Simulation summary

| Compound | Case | Functional | Shortest distance from the molecule's O to the surface's Zr [Å] | Shortest distance from the molecule's Mo to the surface's O [Å] | Height of the precursor's Mo above the undisturbed layer's top heavy atom [Å] | Net Bader charge of the adsorbed molecule [e] |
|---|---|---|---|---|---|---|
| hydroxylated monoclinic ZrO2(-111), with 4.5 bridging OH per nm² | MoO2Cl2 adsorbed on a full inhibitor layer of aniline (bound by aniline + OH* → C6H6N* + H2O; 2.3 per nm²), less one molecule per cell,, 1.33 nm² cell | r2SCAN+rVV10 | 2.34 | 2.05 | -1.1 | -0.24 |